Formula, Symmetry, Theory, Debye temperature (elastic) [K]
monoclinic Sr4As2ClBr, P2/m, PET-OMAD-S (machine-learned potential), 220.1
HfNb2Sn, P21/m, PBEsol, 224.2
Au5Ga2Pb2, C2/m, PET-MAD-S 1.6 (machine-learned potential), 122.3
monoclinic MgZnSiO4, P2/m, SevenNet-0+D3(BJ) (machine-learned potential), 641.8
orthorhombic BaAl2S2Se2, Cccm, PBEsol, 252.8
trigonal Hg4Mg8TeS7Se4, P3m1, MACE-MPA-0 (machine-learned potential), 204.2
orthorhombic zinc metasilicate (ZnSiO3), Pnma, rigid-ion Morse (force field), 750.2
monoclinic Nb2WCu2Al4, Cm, SevenNet-l3i5 (machine-learned potential), 344.5